Calculated properties

ωB97X-D3(BJ) run on ligand redistribution SiBr₄(g) + BH₃(g) → SiHBr₃(g) + BH₂Br(g) finished: activation entropy at 298 K and 1 bar (from separated reactants, singlet path) = -140.7 J/(mol K), zero-point contribution to the activation enthalpy (from separated reactants, singlet path) = 14.1 kJ/mol
DD-RSH-CAM run on tetragonal BaTiO3 in P4mm, Co on Ba's site (remark: the perfect host is probably unstable at 0 K; less sure for a partly filled d or f shell; the carriers may be the host's own; a charge may not be stable; this method missed its lab check) finished: transition level above valence band (+3/+1) = 0.93 eV, transition level below conduction band (+3/+1) = 3.41 eV
DD-RSH-CAM run on 3R-MoS₂, point defect As_{Mo} finished: distance from the As atom to its nearest neighbour, S (charge 0) = 2.41 Å, displacement of the As atom from the lattice site (charge 0) = 0.04 Å, distance from the As atom to its nearest neighbour, S (charge -1) = 2.41 Å, displacement of the As atom from the lattice site (charge -1) = 0.04 Å
DFT (LDA) run on monoclinic HfO₂ (P21/c) with uncompensated O vacancies on 4.69% of O sites, unstrained Hf₃₂O₆₁ supercell (remark: not checked against measurements) finished: shortest edge of the pseudocubic cell = 5.038 Å, middle edge of the pseudocubic cell = 5.144 Å, longest edge of the pseudocubic cell = 5.184 Å